clean α-Al<sub>2</sub>O<sub>3</sub>(1-102) surface, etch step *Al + *OH + HCl(g) → *Al-Cl + H2O(g) (HCl turning OH into H2O; once the site has reacted with 1 HCl), 1.22 nm² supercell
functional: RPBE//r2SCAN+rVV10
remark: not checked against measurements
adsorption energy before reaction (negative if bound): -0.07 eV
reaction energy (from the separated reactants to the separated products): 0.81 eV
reaction energy (from the separated reactants to the adsorbed products, before desorption): -0.02 eV

Ge(100)-(2×1), with one I on each dimer atom, etch step Cl2(g) → Cl (on a further I) + Cl (on the site's own Ge), with none of the surface's bonds parted, and I-I formed (the first reaction of Cl2 near the Ge-Ge dimer bond of (*Ge)2(*GeI)GeI), 1.28 nm² cell
functional: HSE06-D3(BJ)//r2SCAN+rVV10
remark: not checked against measurements
adsorption energy before reaction (negative if bound): -0.26 eV
reaction energy (from the separated reactants to the product): 0.36 eV

Si(100)-(2×1):H with one H per dimer atom, etch step (*Si)2(*SiH)Si• + BCl3(g) → (*Si)2(*SiH)SiCl + BCl2(g) (the dangling bond taking Cl from BCl3), 1.18 nm² supercell
functional: r2SCAN+rVV10
remark: not checked against measurements
adsorption energy before reaction (negative if bound): -0.53 eV
reaction energy (from the separated reactants to the separated products): 0.77 eV
reaction energy (from the separated reactants to the adsorbed products, before desorption): 0.55 eV
desorption energy of the gaseous product: 0.22 eV

(10-10) surface of β-Si<sub>3</sub>N<sub>4</sub> terminated by NH<sub>2</sub> (4.5 nm⁻²) and NH (4.5 nm⁻²), etch step (*N)3SiF + H2O(g) → (*N)2SiF(OH) + *NH (H2O breaking the Si-N back bond), 1.32 nm² supercell
functional: HSE06-D3(BJ)//r2SCAN+rVV10 with a CCSD(T) cluster correction
remark: not checked against measurements
adsorption energy before reaction (negative if bound): -0.63 eV

F-terminated Si<sub>0.5</sub>Ge<sub>0.5</sub>(100)-(2×1) with one F per dimer atom, etch step F2(g) → F (on a further Ge and a further Si) + F (on the site's neighbour Si), with the surface's Ge-Si parted (the first reaction of F2 near the Ge-Si dimer bond of (*Ge)(*Si)(*SiF)GeF), at a site with one Ge that starts bonded to F at 1.75, Si at 2.40, Si at 2.47 and Ge at 2.44 Å, 1.22 nm² cell
functional: rev-vdW-DF2//r2SCAN+rVV10
remark: not checked against measurements; one random arrangement of the alloy
adsorption energy before reaction (negative if bound): -0.15 eV
reaction energy (from the separated reactants to the product): -6.39 eV

α-cristobalite SiO2(101) with 4.9 single silanols per nm², reaction La-O-H* + SiH3(NiPr2) → La-O-SiH3* + HNiPr2 (next cycle's ligand exchange; following O-H* + LaCp3 → O-La(C5H5)2* + CpH and then O-La(C5H5)2* + H2O → O-La(C5H5)(OH)* + CpH and then O-La(C5H5)(OH)* + H2O → O-La(OH)2* + CpH; the grafted La is bonded to two O and two OH of the surface), 1.63 nm² cell
functional: RPBE//r2SCAN+rVV10
remark: not checked against measurements; the reference surface relaxed to a lower form; the starting fragment isn't quite the equation's
adsorption energy before reaction (negative if bound): 0.08 eV
reaction energy (from the separated reactants to the separated products): -0.64 eV
reaction energy (from the separated reactants to the separated products, at the best site found): -0.63 eV
reaction energy (from the separated reactants to the adsorbed products, before desorption): -0.25 eV
desorption energy of the gaseous product: -0.40 eV

clean (110) surface of GaAs, reaction AsH3(g) → AsH2* + H* (dissociative adsorption; AsH2 goes to the Ga atom and H to the As atom) at two top atoms that face each other across a trough (bare Ga and bare As), surface cell area 1.35 nm²
functional: ωB97M-V//r2SCAN+rVV10
remark: not checked against measurements
adsorption energy before reaction (negative if bound): -0.67 eV
reaction energy (from the separated reactants to the product): -0.42 eV

fluorinated wurtzite ZnO(10-10), with 11.9 F per nm², ligand transfer F* + CH3OH → OCH3* + HF, which hands OCH3 to a top Zn atom (originally bonded to 4 F and 1 O), 1.34 nm² cell
functional: HSE06-D3(BJ)//r2SCAN+rVV10
remark: not checked against measurements; the surface is metastable, as it has a lower form
adsorption energy before reaction (negative if bound): -0.82 eV
reaction energy (from the separated reactants to the separated products): -0.06 eV
reaction energy (from the separated reactants to the adsorbed products, before desorption): -0.35 eV
desorption energy of the gaseous product: 0.29 eV

GaN (10-10) facet with one Ga–NH<sub>2</sub> bond per top Ga and one N–H bond per top N, reaction NH2* + HCOOH → O2CH* + NH3 (surface group's replacement), 0.99 nm² surface cell
functional: RPBE//r2SCAN+rVV10
remark: not checked against measurements
adsorption energy before reaction (negative if bound): 0.10 eV
reaction energy (from the separated reactants to the separated products): -0.34 eV
reaction energy (from the separated reactants to the separated products, at the best site found): -0.48 eV
reaction energy (from the separated reactants to the adsorbed products, before desorption): -0.24 eV
desorption energy of the gaseous product: -0.10 eV

hydroxylated monoclinic HfO2(-111), with 2.3 terminal OH and 2.3 bridging OH per nm², reaction O-AlMe2* + H2O → O-AlMe(OH)* + CH4 (co-reactant's ligand exchange; following O-H* + AlMe3 → O-AlMe2* + CH4; the grafted Al is bonded to one O and one OH of the surface), 1.31 nm² cell
functional: HSE06-D3(BJ)//r2SCAN+rVV10
remark: not checked against measurements
adsorption energy before reaction (negative if bound): -1.34 eV
reaction energy (from the separated reactants to the separated products): -2.18 eV
reaction energy (from the separated reactants to the adsorbed products, before desorption): -2.48 eV
desorption energy of the gaseous product: 0.30 eV

hydroxylated monoclinic ZrO2(-111), with 4.5 bridging OH per nm², reaction O-Ti(NMe2)3* + H2O → O-Ti(NMe2)2(OH)* + HNMe2 (co-reactant's ligand exchange; following O-H* + Ti(NMe2)4 → O-Ti(NMe2)3* + HNMe2; the grafted Ti is bonded to two O of the surface), 1.33 nm² cell
functional: rev-vdW-DF2//r2SCAN+rVV10
remark: not checked against measurements
adsorption energy before reaction (negative if bound): -1.07 eV
reaction energy (from the separated reactants to the separated products): -0.53 eV
reaction energy (from the separated reactants to the separated products, at the best site found): -0.82 eV
reaction energy (from the separated reactants to the adsorbed products, before desorption): -0.35 eV

bare rutile GeO<sub>2</sub>(110) slab, etch step CH3Cl(g) → CH3 (on 1 O) + Cl (on 1 Ge) (CH3Cl breaking its C-Cl bond), 1.07 nm² supercell
functional: HSE06-D3(BJ)//r2SCAN+rVV10
remark: not checked against measurements; sensitive to the slab's thickness
adsorption energy before reaction (negative if bound): -0.78 eV
reaction energy (from the separated reactants to the product): -1.61 eV

clean (110) surface of InP, reaction CBr4(g) → CBr3* + Br* (dissociative adsorption; CBr3 goes to the P atom and Br to the In atom) at two bonded surface atoms (bare In and bare P), surface cell area 1.47 nm²
functional: HSE06-D3(BJ)//r2SCAN+rVV10
remark: not checked against measurements
adsorption energy before reaction (negative if bound): -0.86 eV
reaction energy (from the separated reactants to the product): -2.94 eV

clean InN(0001)-2×2 with In adatoms, reaction Si2H6(g) → SiH3* + SiH3* (dissociative adsorption; SiH3 goes to the In adatom and SiH3 to the In rest atom) at an adatom and the nearest rest atom (bare In and bare In), 1.30 nm² cell
functional: RPBE//r2SCAN+rVV10
remark: not checked against measurements; its electronic state is in doubt; the surface has already gained unpaired spins
adsorption energy before reaction (negative if bound): 0.12 eV

hydroxylated In<sub>2</sub>O<sub>3</sub> (bixbyite) (111), 3.4 bridging OH/nm^2, reaction O-SnMe3* + H2O → O-SnMe2(OH)* + CH4 (co-reactant's ligand exchange; following O-H* + SnMe4 → O-SnMe3* + CH4; the grafted Sn is bonded to one O of the surface), surface cell area 1.78 nm²
functional: r2SCAN+rVV10
remark: not checked against measurements
adsorption energy before reaction (negative if bound): -1.10 eV
reaction energy (from the separated reactants to the separated products): -0.77 eV
reaction energy (from the separated reactants to the separated products, at the best site found): -1.13 eV
reaction energy (from the separated reactants to the adsorbed products, before desorption): -1.08 eV
desorption energy of the gaseous product: 0.31 eV

InAs(001)-β2(2×4), clean, reaction Ga(CH3)3(g) → Ga(CH3)2* + CH3* (dissociative adsorption) at the two atoms of one dimer (bare As and bare As), first-layer dimer, supercell area 2.96 nm²
functional: rev-vdW-DF2//r2SCAN+rVV10
remark: not checked against measurements
adsorption energy before reaction (negative if bound): -0.57 eV
reaction energy (from the separated reactants to the product): -1.06 eV

H-covered Ge(001)-2×1, reaction Ga(CH3)3(g) + H* → Ga(CH3)2* + CH4(g) (exchange with a surface group; the two bonds swap partners) at a surface Sn atom next to Ge, surface cell area 2.56 nm²
functional: r2SCAN+rVV10
remark: not checked against measurements
adsorption energy before reaction (negative if bound): -0.56 eV
reaction energy (from the separated reactants to the separated products): -1.28 eV
reaction energy (from the separated reactants to the adsorbed products, before desorption): -1.43 eV
desorption energy of the gaseous product: 0.15 eV

(110) surface of ZnF<sub>2</sub>, ligand transfer F* + Sn(acac)2 → acac* + SnF(acac), which hands acac to a top Zn atom (originally bonded to 5 F), surface unit cell of 1.65 nm²
functional: ωB97M-V//r2SCAN+rVV10
remark: not checked against measurements
adsorption energy before reaction (negative if bound): -2.26 eV
reaction energy (from the separated reactants to the separated products): -0.69 eV

bare zinc-blende ZnS(110), etch step *ZnCl + HCl(g) → *ZnCl-Cl + H (on 1 S) (HCl splitting its H-Cl bond; once the site has reacted with 1 HCl), surface unit cell of 1.22 nm²
functional: HSE06-D3(BJ)//r2SCAN+rVV10
remark: not checked against measurements
adsorption energy before reaction (negative if bound): -0.68 eV
reaction energy (from the separated reactants to the product): -0.31 eV

a-Ta<sub>2</sub>O<sub>5</sub> with 4.7 OH/nm², reaction O-H* + Ta(NtBu)(NEt2)3 → O-Ta(NtBu)(NEt2)2* + HNEt2 (first ligand exchange), surface cell area 1.27 nm²
functional: r2SCAN+rVV10
remark: not checked against measurements; one patch of a glass that a learned potential made
adsorption energy before reaction (negative if bound): -1.67 eV
reaction energy (from the separated reactants to the separated products): -1.87 eV
reaction energy (from the separated reactants to the separated products, at the best site found): -2.10 eV
reaction energy (from the separated reactants to the adsorbed products, before desorption): -2.69 eV
desorption energy of the gaseous product: 0.82 eV

otherwise adsorbate-free GaP(001) in the 2×4 mixed-dimer structure, reaction AsH3(g) + CH3* → AsH2* + CH4(g) (exchange with a surface group; the molecule's H atom bonds to the surface group's C atom, and the rest of the molecule stays on the surface) at a surface Ga atom, H* on an P next to the site, 2.36 nm² cell
functional: rev-vdW-DF2//r2SCAN+rVV10
remark: not checked against measurements
adsorption energy before reaction (negative if bound): -0.45 eV
reaction energy (from the separated reactants to the separated products): -0.59 eV
reaction energy (from the separated reactants to the adsorbed products, before desorption): -0.69 eV
desorption energy of the gaseous product: 0.10 eV

Ir(111) precovered with a quarter monolayer of fcc-hollow O in a (2×2) arrangement, reaction Ru(EtCp)2 → Ru(EtCp)* + EtCp* (dissociative adsorption), surface cell area 1.02 nm²
functional: RPBE//r2SCAN+rVV10
remark: not checked against measurements
adsorption energy before reaction (negative if bound): 0.48 eV
reaction energy (from the separated reactants to the product): 1.48 eV
reaction energy (from the separated reactants to the product, at the best site found): 1.20 eV